Within r2SCAN, D019 PtCo₃ is found to have a modulus of elasticity in shear of 97 GPa and a Young modulus of 255 GPa.
orthorhombic HfGeTe₄ (Cmc2₁) was studied in r²SCAN+rVV10, where its modulus of elasticity in shear equals 21 GPa and its Young modulus equals 50 GPa.
Within r2SCAN, InBO2 (P41) is found to have a modulus of elasticity in shear of 14 GPa and a Young modulus of 36 GPa.
Within r²SCAN+rVV10, tetragonal LaNaSe₂ (I4₁/amd) is found to have a modulus of elasticity in shear of 25 GPa and a Young modulus of 63 GPa.
WReOs2 (Cmcm) was studied in r2SCAN, where its modulus of elasticity in shear equals 197 GPa and its Young modulus equals 505 GPa.
orthorhombic MgLi₂SiS₄ (Pmn2₁) was studied in r2SCAN, where its modulus of elasticity in shear equals 19 GPa and its Young modulus equals 51 GPa.
Within r²SCAN+rVV10, monoclinic ScBiNa₂Te₄ (P2/m) is found to have a modulus of elasticity in shear of 21 GPa and a Young modulus of 53 GPa.
triclinic NaTeOF₅ (P1) was studied in r²SCAN+rVV10, where its modulus of elasticity in shear equals 12 GPa and its Young modulus equals 29 GPa.
Within LDA, rhombohedral Al₄NiErGe₂ (R-3m) is found to have a modulus of elasticity in shear of 63 GPa and a Young modulus of 157 GPa.
monoclinic CuBaN (C2/c) was studied in r2SCAN, where its modulus of elasticity in shear equals 23 GPa and its Young modulus equals 60 GPa.
Within r²SCAN+rVV10, rhombohedral In₂HgS₄ (R3m) is found to have a modulus of elasticity in shear of 19 GPa and a Young modulus of 52 GPa.
Within r2SCAN, Mn2Co11Pt7 (P-1) is found to have a modulus of elasticity in shear of 82 GPa and a Young modulus of 217 GPa.
hexagonal Al₃MgC₂N (P6₃/mmc) was studied in r²SCAN+rVV10, where its modulus of elasticity in shear equals 105 GPa and its Young modulus equals 258 GPa.
tetragonal PtThSi (I4₁md) was studied in r2SCAN, where its modulus of elasticity in shear equals 42 GPa and its Young modulus equals 115 GPa.
orthorhombic Ga₂BaSe₃S (Ama2) was studied in r2SCAN, where its modulus of elasticity in shear equals 18 GPa and its Young modulus equals 45 GPa.
Y3NbO7 (Imma) was studied in r2SCAN, where its modulus of elasticity in shear equals 89 GPa and its Young modulus equals 224 GPa. Experimentally, Y3NbO7 (Fm-3m) has a Young's modulus of 236 GPa.